Simulation summary

the loss of one N atom from adsorbed N2O to the Mo(110) surface, leaving NO* and N*, at a CH2CHCHCH2 precoverage of 1.8 per nm² (slab cell with a surface area of 1.12 nm²) was studied in optB88-vdW//rev-vdW-DF2 (remark: not checked against measurements; the layer rearranges into a higher form than its reference, and a lower one may exist; an adsorbed state may be short-lived; it may split as it lands; the layer rearranges into a lower form than its reference; the layer has a lower arrangement that the search missed), where its reaction energy with each species adsorbed separately equals -2.25 eV.
The reaction Si-O + HCl → Si-Cl + H-O of one molecule with one Si-O bond in SiO2 in a low-density amorphous state (single 1.62 Å bond picked for low TS energy, attacked Si 4-fold coordinated by O, leaving O 2-fold coordinated by Si, bond angle at that O 129°) was studied in PBE0-D3(BJ) on r2SCAN+rVV10 geometries (remark: the same calculation in r2SCAN+rVV10 missed its lab check on reaction energies; the glass is a bond-switching model; the attacked bond doesn't fully break), where its product-state energy with the free molecule plus empty glass as the zero of energy (negative = more stable) equals 0.48 eV.
Within r2SCAN+rVV10//rev-vdW-DF2, the reaction HI* → H* + I* on Ru(0001) precovered with 1.9 (EtCp) per nm² (1.59 nm² cell) (remark: not checked against measurements) is found to have a reaction energy with each species adsorbed separately of -2.61 eV.
Within RPBE//rev-vdW-DF2, SiH2Cl2(ads) → SiHCl2(ads) + H(ads) on C54 TiSi2(111) (Si termination, CH3CH(CH3)O precoverage 4.4 nm⁻²) (slab cell with a surface area of 1.36 nm²) (remark: not checked against measurements; the surface itself rearranges; the layer rearranges into a lower form than its reference; an adsorbed state may be short-lived; the layer rearranges into a higher form than its reference, and a lower one may exist; the layer has a lower arrangement that the search missed; the search may have missed a lower arrangement of the layer) is found to have a reaction energy with each species adsorbed separately of 1.59 eV.
the loss of one H atom from adsorbed BH3 to the Rh(111) surface, leaving BH2* and H*, at a fluorine precoverage of 11.9 atoms per nm² (slab cell with a surface area of 1.01 nm²) was studied in r2SCAN+rVV10//rev-vdW-DF2 (remark: not checked against measurements; the slab's lower magnetic state isn't used), where its reaction energy with each species adsorbed separately equals 0.23 eV.
the reaction cyclo[CCCH2CH2CH(O)CCH2CH]* → cyclo[CCCH2CH2CH(O)CCHCH]* + H* on Ir(100) was studied in optB88-vdW//rev-vdW-DF2 (remark: not checked against measurements), where its reaction energy with each species adsorbed separately equals -0.07 eV.
Within rev-vdW-DF2//r2SCAN+rVV10, the etch step *RuF3 + *F → RuF4(g) (the Ru is an adatom, and takes F from the terrace) on RuAl(110) with a terrace F coverage of 1.0 nm⁻² (1.00 nm² slab cell) (remark: not checked against measurements; its electronic state is in doubt; r2SCAN+rVV10's magnetism here may be an artefact) is found to have a reaction energy to the adsorbed products, before desorption of 1.00 eV and an energy of reaction forming the adsorbed product, lowest-energy structure found of 0.54 eV.
the reaction Zr(CH3O)(MeCp)* → Zr(CH3O)* + (MeCp)* on Al-terminated D023-ZrAl3(110) was studied in r2SCAN+rVV10//rev-vdW-DF2 (remark: this method puts whole depositions too far uphill), where its reaction energy with each species adsorbed separately equals 1.55 eV.
Within optB88-vdW//rev-vdW-DF2, the reaction Al(C2H5)3Cl* → Al(C2H5)2Cl* + C2H5* on Al-terminated Ni2Al3(10-11) (remark: this method puts whole depositions too far uphill) is found to have a reaction energy with each species adsorbed separately of -0.75 eV.
The reaction PH2* → PH* + H* (decomposition of an adsorbed fragment; the group's H moves to a surface Sb atom that is three or more bonds from its site, and its P atom bonds to a surface Ga atom that is two bonds from its site) at two bonded surface atoms (Ga-PH2 and Sb-H) on otherwise clean GaSb(110) surface (in-plane supercell area 1.58 nm²) was studied in rev-vdW-DF2//r2SCAN+rVV10 (remark: not checked against measurements; the surface rearranged as it relaxed), where its reaction energy (ΔE_rxn) equals 1.39 eV and its ΔE_rxn, product at the best site found equals 0.66 eV.
Within r2SCAN+rVV10, the etch step *NiBr + *Br → NiBr2(g) (the Ni is an adatom, and takes Br from the terrace) on NiAl(110) with a terrace Br coverage of 4.3 nm⁻² (0.92 nm² slab cell) (remark: not checked against measurements) is found to have an energy of reaction forming the adsorbed product, lowest-energy structure found of -0.24 eV.
The etch step (*Si)2(*SiI)SiI → the surface without it + SiI2(g) (SiI2 leaving, with its neighbour's I) on Si(100)-(2×1) slab fully I-capped at the dimers, one I per dimer atom (1.18 nm² slab cell) was studied in HSE06-D3(BJ)//r2SCAN+rVV10 (remark: not checked against measurements; for the first to leave a perfect terrace; includes the strain of a crowded layer; the product is barely a minimum), where its reaction energy to the adsorbed products, before desorption equals 4.56 eV.
Within HSE06-D3(BJ)//r2SCAN+rVV10, the reaction H2O(g) → OH* + H* (dissociative adsorption) at the two atoms of one dimer (bare As and bare As) on clean InAs(001)-β2(2×4) (the dimer is a top one, 2.96 nm² cell) (remark: not checked against measurements) is found to have an E_rxn (product vs. separated reactants) of 1.35 eV.
Within rev-vdW-DF2, the reaction Mo(N(CH3)2)4* → Mo(N(CH3)2)3* + N(CH3)2* on Si-terminated tetragonal MoSi2(112) precovered with 1.2 N(CH3)2 per nm² (slab cell with a surface area of 1.65 nm²) (remark: this method puts whole depositions too far uphill) is found to have a reaction energy with each species adsorbed separately of -2.42 eV.
The etch step *PH2 + *PH → *P + PH3(g) (PH3 forming from PH2 and a neighbouring PH; once the site has reacted with 3 HF) on clean GaP(110) (A_cell = 1.25 nm²) was studied in r2SCAN+rVV10 (remark: not checked against measurements; other bonds change too; the initial surface may have a lower form), where its reaction energy (to the separated products, at the best site found) equals 1.47 eV.
Within r2SCAN+rVV10, the reaction NH2N(CH3)2(g) → NH2* + N(CH3)2* (dissociative adsorption; NH2 goes to the N rest atom and N(CH3)2 to the Al adatom) at an adatom and the nearest rest atom (bare Al and bare N) on clean AlN(000-1)-(2×2) with Al adatoms (in-plane supercell area 1.00 nm²) (remark: not checked against measurements; a state may be no true minimum) is found to have an E_rxn (product vs. separated reactants) of -2.57 eV.